{"compound": "SiOCH, modeled as methylated amorphous SiO2 with 2.8 Si-CH3 and 1.4 OH per nm²", "system": "tetrakis(dimethylamido)titanium adsorbed, in-plane cell area 1.45 nm²", "method": "transition-state theory on HSE06-D3(BJ)//r²SCAN+rVV10", "remark": "not checked against measurements; one patch of a glass that a learned potential made; the slab may have a lower form", "Arrhenius activation energy Ea,des for desorption of the intact molecule, T = 250 °C [eV]": 0.92, "log10 of the rate coefficient for molecular desorption in s⁻¹ at 150 °C": 8.4, "log10 of the rate coefficient for molecular desorption in s⁻¹ at 250 °C": 10.5, "log10 of the rate coefficient for molecular desorption in s⁻¹ at 350 °C": 12.0, "log10 of the rate coefficient for molecular desorption in s⁻¹ at 450 °C": 13.0}